crystal & system & theory & mean bond length from Fe to the ligand's carboxyl O [Å] & number of hydrogen bonds donated to the outer waters & number of hydrogen bonds accepted from the outer waters \\
\hline
aqueous [Fe(C3H2O4)3]³⁻ ion & octahedral, sextet, ligand bound by 6 carboxyl O; ligand, in any protonation state: malonate & B3LYP-D4/C-PCM with 12 explicit outer waters & 2.022 & 0.00 & 12 \\